Computed values

According to r²SCAN, monoclinic Ag4AlGe2PbSr2 in C2 has an average bond length from Pb to its 8 closest atoms of 3.017 Å and an average bond length from Al to its 8 closest atoms of 2.868 Å.